r²SCAN run on polar orthorhombic (Pca21) HfO2 with Y on 6.25% of the cation sites and compensating vacancies on 1.56% of the O sites, (111) film at 0% biaxial strain, one quasi-random Hf30Y2O63 cell, uniform polarization reversal with oxygen crossing the cation planes, through Pbcm (remark: not checked against measurements) finished: polarization switching barrier = 176.2 meV per formula unit, energy of the polarization-reversed state with respect to the starting state, for a fixed dopant arrangement = 3.3 meV per formula unit, P_s along c (ΔP/2) = 68.5 μC/cm²
LAK on r2SCAN geometries run on a-InGaZnO (In:Ga:Zn = 5:1:6), In atom (bonded to 5 O at 2.02 to 2.26 Å), defect-free, melt-quenched sample 7 (remark: such values missed their lab check, which had only other elements; a learned potential made the glass) finished: ¹¹⁵In C_Q = 179 MHz
HSE06 on r2SCAN geometries run on amorphous Ga-Zn oxide (Ga:Zn = 1:5), O atom (bonded to 4 Zn; 3.77 Å from the defect) at interstitial H (charge -1; as a hydroxyl; nearest metals Zn at 2.4 Å, Ga at 2.4 Å, Zn at 2.5 Å, Zn at 2.7 Å and Zn at 2.7 Å) (remark: such values missed their lab check; a learned potential made the glass; metals trap two of the electrons, and in HSE06 such forms are almost never as stable as charge +1; includes a lasting rearrangement of the glass) finished: oxygen-17 quadrupolar coupling C_Q = 2.32 MHz
HSE06 run on wurtzite GaN in P63mc, Be on Ga's site next to Mn on Ga's site, charge -1, spin 2, about Cs symmetry, nucleus: Mn with 4 N at 1.92 to 2.04 Å, part of the defect and with the most spin (remark: transition-metal guests' couplings missed their lab check; the orbital term is left out, and may be large) finished: A_iso(⁵⁵Mn) = -97.4 MHz, uniaxial hyperfine parameter b of manganese-55 (defined by A∥ = a + 2b) = -24.8 MHz
r2SCAN with semicore states run on amorphous oxide of In and Zn in the atomic ratio 5:1, O atom (bonded to 3 In at 2.07 to 2.14 Å), defect-free, melt-quenched sample 3 (remark: such values missed their lab check; a learned potential made the glass) finished: oxygen-17 quadrupolar coupling C_Q = 5.11 MHz
r2SCAN+rVV10 with HSE06 band edges run on 3R-molybdenum disulfide in R3m, Ag_Mo (remark: such peaks were too low in GaN) finished: emission peak energy for radiative electron capture in charge state 0 = 0.81 eV
ωB97X-D3(BJ) run on transition state of the gas-phase ligand exchange NbBr5 + Al(N(CH3)2)3 → Nb(N(CH3)2)Br4 + Al(N(CH3)2)2Br, S = 0 pathway, step 2 of 2 finished: r(Nb–Br) of the scissile bond = 2.72 Å, MBO(Nb–Br) for the bond broken during the reaction = 0.73, r(Al–N) of the scissile bond = 1.97 Å, MBO(Al–N) for the bond broken during the reaction = 0.53, Nb–N distance (bond formed in the reaction) = 2.14 Å, Mayer bond order (MBO) of the Nb–N bond created during the reaction = 0.71
PW6B95-D3(BJ)//ωB97X-D3(BJ) run on product complex of the gas-phase ligand exchange TiH2CpCl + SiH4 → TiH3Cp + SiH3Cl, spin singlet (remark: not checked against measurements) finished: enthalpy change from the free reactants at 298 K = 51.3 kJ/mol
HSE06 on r2SCAN geometries run on amorphous oxide of Ga and Zn in the atomic ratio 5:1, Ga atom (bonded to 4 O; 3.91 Å from the defect) (the lower in coupling of 2 such) at interstitial H (charge -1; as H on metal; nearest metals Ga at 1.6 Å, Ga at 1.7 Å, Ga at 2.8 Å, Ga at 3.0 Å and Ga at 3.1 Å) (remark: such values missed their lab check; a learned potential made the glass; usually not the lowest form at this charge) finished: NQCC C_Q for Ga-71 = 21.2 MHz
r²SCAN run on tungsten carbide in P-6m2, WC-type crystal, [10-10] compressive loading, cell otherwise free to relax finished: compressive true stress σ_true at 0.8% compressive strain = 5.20 GPa, compressive true stress σ_true at 2% compressive strain = 13.3 GPa, compressive true stress σ_true at 4% compressive strain = 27.6 GPa, compressive true stress σ_true at 6% compressive strain = 43.1 GPa, compressive true stress σ_true at 8% compressive strain = 59.6 GPa, compressive true stress σ_true at 10% compressive strain = 75.9 GPa
r2SCAN+rVV10 run on wurtzite GaN containing 25 at.% neodymium relative to total cations, zero stress, single Ga36Nd12N48 SQS, homogeneous polarization switching via the nonpolar h-BN-like phase (remark: not checked against measurements) finished: polarization switching barrier = 366.8 meV per formula unit, energy of the polarization-reversed state with respect to the starting state, for a fixed dopant arrangement = 12.8 meV per formula unit, P_s along c (ΔP/2) = 113.7 μC/cm²
HSE06 run on zincite (zinc oxide), Rh_Zn, charge +1, spin 1, about C3v symmetry, nucleus: O with 3 Zn at 2.01 Å and 1 Rh at 2.07 Å, 2.07 Å from the atom with the most spin finished: ¹⁷O A_iso = -0.28 MHz, axial component of the ¹⁷O hyperfine tensor, (A∥ − A_iso)/2 = 1.45 MHz, ¹⁷O quadrupole coupling constant = -3.43 MHz, electric field gradient asymmetry parameter = 0.00, integrated spin magnetization in the atom's Voronoi volume = -0.002 electrons, integrated p spin density inside the atomic PAW sphere = -0.007 electrons
HISS run on V_N–H complex near the Al2O3/GaN(0001) interface, 4.1 Å from the Al2O3/Ga-face GaN(0001) interface (interface 1), on the GaN side (remark: one site in one model; the passivant doesn't stay bonded at the defect; not checked against measurements) finished: E_bind of H (isolated-atom reference, positive = stable against loss of the atom), same charge +2 with and without the atom = 3.43 eV, H binding energy E_b (free-atom reference, positive if bound, E_F at GaN midgap) = 2.28 eV
PBE0-D3(BJ)//ωB97X-D3(BJ) run on product complex of the gas-phase ligand exchange WH2Cp2 + TiCl4 → WHCp2Cl + TiHCl3, spin singlet (remark: not checked against measurements) finished: enthalpy change from the free reactants at 298 K = 28.6 kJ/mol
PBEsol run on Co in P63/mmc, (01-12) surface, 16.0 Å slab, relaxed in the 1×1 cell, cut between atomic planes 0.97 Å apart, for the outermost Co atom finished: outward relaxation relative to the bulk-terminated position = -0.11 Å, displacement parallel to the surface from the ideal bulk site = 0.04 Å, QTAIM atomic charge = 0.00 e, minimum Co-Co distance = 2.351 Å, local magnetic moment = 1.85 Bohr magnetons
HSE06 run on V_N–O complex near the Al2SiO5/GaN(0001) interface, 1.5 Å from the Al2SiO5/Ga-face GaN(0001) interface (interface 1), on the GaN side (remark: one site in one model; this method missed its lab check) finished: Fermi contact coupling of 69Ga at the atom carrying the most spin, charge state 0 = 3507.7 MHz